| crystal | symmetry | case | method | remark | result |
|---|---|---|---|---|---|
| 2H-molybdenum ditelluride | P63/mmc, #194 | barium substitutional on molybdenum (BaMo), in the growth that favours it most, with chemical potentials relative to the elements of -4.14 eV for Ba and -0.77 eV for Mo | r2SCAN+rVV10 with HSE06 band edges | not converged with the cell's size; the defect may not keep this charge in a larger cell; not checked against measurements | formation energy with Fermi level at valence band top (charge +2) 6.10 eV |
| zincblende GeSi | - | scandium substitutional on silicon (ScSi), in the growth that favours it most, with chemical potentials relative to the elements of -1.79 eV for Sc and 0 eV for Si | r2SCAN with HSE06 band edges | a lower state may be missing; not checked against measurements | formation energy with Fermi level at valence band top (charge 0) 3.27 eV |
| stibnite antimony sulfide | - | bismuth substitutional on antimony (BiSb), on the 4c site with 6 S neighbours at a mean 2.84 Å, in the growth that favours it most, with chemical potentials relative to the elements of -0.34 eV for Bi and 0 eV for Sb | r2SCAN+rVV10 with HSE06 band edges | a lower state may be missing; not checked against measurements | formation energy with Fermi level at valence band top (charge +2) -0.55 eV; formation energy with Fermi level at valence band top (charge 0) 0.00 eV; formation energy with Fermi level at valence band top (charge -2) 3.27 eV; formation energy with Fermi level in mid gap 0.00 eV |
| gallium aluminum antimonide GaAlSb2 | P-4m2, #115 | rhodium substitutional on gallium (RhGa), an ordered alloy, with the pure elements as reservoirs | hybrid DFT (HSE06) | a hybrid suits this metal reservoir poorly; not checked against measurements | formation energy with Fermi level at valence band top (charge -1) 1.98 eV; formation energy with Fermi level at valence band top (charge -2) 3.02 eV |
| Al8SbAs7 | F-43m, #216 | boron substitutional on antimony (BSb), an ordered alloy, in the growth that favours it most, with chemical potentials relative to the elements of -0.09 eV for B and -0.54 eV for Sb | r2SCAN with HSE06 band edges | not checked against measurements | formation energy with Fermi level at valence band top (charge -1) 2.72 eV; formation energy with Fermi level at valence band top (charge -2) 3.44 eV; formation energy with Fermi level in mid gap 1.79 eV |
| magnesium zinc selenide MgZn7Se8 | F-43m, #216 | chlorine substitutional on selenium (ClSe), an ordered alloy, on the 16e site with 3 Zn + 1 Mg neighbours at a mean 2.47 Å, in the growth that favours it most, with chemical potentials relative to the elements of -2.62 eV for Cl and -1.7 eV for Se | r2SCAN with HSE06 band edges + a hydrogenic model with r2SCAN's band mass | not checked against measurements | formation energy with Fermi level at valence band top (charge 0) 1.78 eV |
| magnesium zinc selenide MgZn3Se4 | P-43m, #215 | sodium substitutional on zinc (NaZn), an ordered alloy, in the growth that favours it most, with chemical potentials relative to the elements of -1.96 eV for Na and -1.66 eV for Zn | r2SCAN with HSE06 band edges | not checked against measurements | formation energy with Fermi level at valence band top (charge +1) 1.87 eV; formation energy with Fermi level at valence band top (charge -1) 1.89 eV; formation energy with Fermi level in mid gap 0.57 eV |
| silicon carbodiimide nitride | Aea2, #41 | phosphorus interstitial (P(i)), with chemical potentials relative to the elements of -1.09 eV for P | r2SCAN with HSE06 band edges | a lower state may be missing; the host itself is unstable; the chemical potentials are unsure; not checked against measurements | formation energy with Fermi level at valence band top (charge +1) 2.35 eV; formation energy with Fermi level at valence band top (charge 0) 4.51 eV; formation energy with Fermi level at valence band top (charge -1) 7.30 eV; formation energy with Fermi level at valence band top (charge -2) 11.82 eV; formation energy with Fermi level in mid gap 4.41 eV |
| indium aluminum nitride InAl7N8 | Cm, #8 | palladium substitutional on aluminum (PdAl), an ordered alloy, on the 2a site with 4 N neighbours at a mean 1.91 Å, with chemical potentials relative to the elements of -1.53 eV for Pd and -3.06 eV for Al | r2SCAN with HSE06 band edges | not checked against measurements | formation energy with Fermi level at valence band top (charge +2) 4.08 eV; formation energy with Fermi level at valence band top (charge +1) 4.33 eV; formation energy with Fermi level at valence band top (charge 0) 5.52 eV; formation energy with Fermi level at valence band top (charge -1) 7.92 eV; formation energy with Fermi level at valence band top (charge -2) 11.30 eV; formation energy with Fermi level in mid gap 5.52 eV |
| rhombohedral LAO | - | molybdenum interstitial (Mo(i)), with the pure elements as reservoirs | hybrid DFT (HSE06) | a lower state may be missing; the guest may have taken a host atom's site; an unsure finite-size correction; a hybrid suits this metal reservoir poorly; not checked against measurements | formation energy with Fermi level at valence band top (charge +6) -5.66 eV |
| Zn4SeS3 | P-43m, #215 | manganese interstitial (Mn(i)), an ordered alloy, in the growth that favours it most, with chemical potentials relative to the elements of -0.45 eV for Mn | r2SCAN with HSE06 band edges | a lower state may be missing; not checked against measurements | formation energy with Fermi level at valence band top (charge +2) -1.29 eV; formation energy with Fermi level at valence band top (charge +1) 0.67 eV; formation energy with Fermi level at valence band top (charge 0) 3.51 eV; formation energy with Fermi level at valence band top (charge -1) 6.48 eV; formation energy with Fermi level in mid gap 1.74 eV |
| indium aluminum phosphide InAlP2 | P-4m2, #115 | beryllium substitutional on aluminum (BeAl), in the growth that favours it most, with chemical potentials relative to the elements of -0.23 eV for Be and -1.01 eV for Al | r2SCAN with HSE06 band edges | not checked against measurements | formation energy with Fermi level at valence band top (charge +1) 1.75 eV; formation energy with Fermi level at valence band top (charge 0) 1.25 eV; formation energy with Fermi level at valence band top (charge -1) 1.34 eV; formation energy with Fermi level in mid gap 0.21 eV |
| C-type scandia | - | ruthenium substitutional on scandium (RuSc), on the 8a site with 6 O neighbours at a mean 2.12 Å, in the growth that favours it most, with chemical potentials relative to the elements of 0 eV for Ru and -6.96 eV for Sc | r2SCAN with HSE06 band edges | not checked against measurements | formation energy with Fermi level at valence band top (charge -4) 20.68 eV; formation energy with Fermi level in mid gap 0.72 eV |
| zincblende zinc sulphide | - | chlorine substitutional on sulfur (ClS), in the growth that favours it most, with chemical potentials relative to the elements of -2.07 eV for Cl and -1.97 eV for S | r2SCAN with HSE06 band edges | not checked against measurements | formation energy with Fermi level at valence band top (charge +1) -1.46 eV; formation energy with Fermi level at valence band top (charge -1) 5.19 eV; formation energy with Fermi level in mid gap 0.23 eV |
| HfSiO4 | I41/amd | interstitial Ni, in the growth that favours it most, with chemical potentials relative to the elements of 0 eV for Ni | r2SCAN with HSE06 band edges | a lower state may be missing; an unsure finite-size correction; not checked against measurements | formation energy with Fermi level at valence band top (charge +3) -4.11 eV; formation energy with Fermi level at valence band top (charge -4) 29.69 eV |
| gallium aluminum nitride GaAl7N8 | Cm, #8 | potassium substitutional on aluminum (KAl), an ordered alloy, on the 2a site with 4 N neighbours at a mean 1.90 Å, with the pure elements as reservoirs | hybrid DFT (HSE06) | not checked against measurements | formation energy with Fermi level at valence band top (charge +2) 8.34 eV; formation energy with Fermi level at valence band top (charge +1) 8.83 eV |
| HZO | P-1, #2 | rhenium substitutional on zirconium (ReZr), an ordered alloy, with the pure elements as reservoirs | hybrid DFT (HSE06) | a hybrid suits this metal reservoir poorly; not checked against measurements | formation energy with Fermi level at valence band top (charge -1) 12.40 eV; formation energy with Fermi level at valence band top (charge -2) 17.27 eV; formation energy with Fermi level at valence band top (charge -4) 27.08 eV |
| C-type dysprosia | - | iron interstitial (Fe(i)), in the growth that favours it most, with chemical potentials relative to the elements of 0 eV for Fe | r2SCAN with HSE06 band edges | a lower state may be missing; the guest's 4f shell is frozen; not checked against measurements | formation energy with Fermi level at valence band top (charge +2) -3.05 eV; formation energy with Fermi level at valence band top (charge +1) -0.19 eV; formation energy with Fermi level at valence band top (charge 0) 4.33 eV; formation energy with Fermi level at valence band top (charge -1) 9.57 eV; formation energy with Fermi level at valence band top (charge -2) 15.22 eV; formation energy with Fermi level in mid gap 2.40 eV |
| 3R-molybdenum disulphide | - | silver interstitial (Ag(i)), in the growth that favours it most, with chemical potentials relative to the elements of 0 eV for Ag | r2SCAN+rVV10 with HSE06 band edges + a hydrogenic model with r2SCAN's band mass | a lower state may be missing; not checked against measurements | formation energy with Fermi level at valence band top (charge 0) 2.41 eV |
| Al2SbAs | P-4m2, #115 | cadmium substitutional on aluminum (CdAl), an ordered alloy, with the pure elements as reservoirs | hybrid DFT (HSE06) | not converged with the cell's size; not checked against measurements | formation energy with Fermi level at valence band top (charge 0) 1.27 eV |
| trigonal yttrium oxyfluoride | - | silver substitutional on yttrium (AgY), in the growth that favours it most, with chemical potentials relative to the elements of 0 eV for Ag and -8.27 eV for Y | r2SCAN with HSE06 band edges | a lower state may be missing; an unsure finite-size correction; not checked against measurements | formation energy with Fermi level at valence band top (charge -4) 20.45 eV |
| Al4Sb3As | P-43m, #215 | chlorine substitutional on antimony (ClSb), an ordered alloy, in the growth that favours it most, with chemical potentials relative to the elements of -2.47 eV for Cl and -0.48 eV for Sb | r2SCAN+rVV10 with HSE06 band edges | not checked against measurements | formation energy with Fermi level at valence band top (charge +2) 1.01 eV; formation energy with Fermi level at valence band top (charge +1) 1.91 eV; formation energy with Fermi level at valence band top (charge 0) 2.40 eV; formation energy with Fermi level at valence band top (charge -2) 6.01 eV; formation energy with Fermi level in mid gap 2.40 eV |
| indium aluminum phosphide InAl3P4 | P-43m, #215 | titanium interstitial (Ti(i)), an ordered alloy, in the growth that favours it most, with chemical potentials relative to the elements of -1.89 eV for Ti | r2SCAN with HSE06 band edges | a lower state may be missing; an unsure finite-size correction; not checked against measurements | formation energy with Fermi level at valence band top (charge +4) 0.31 eV; formation energy with Fermi level at valence band top (charge +3) 0.59 eV |
| zirconium silicate | I41/amd, #141 | iridium substitutional on silicon (IrSi), in the growth that favours it most, with chemical potentials relative to the elements of -0.66 eV for Ir and -7.11 eV for Si | r2SCAN with HSE06 band edges | not converged with the cell's size; an unsure finite-size correction; not checked against measurements | formation energy with Fermi level at valence band top (charge -4) 22.29 eV |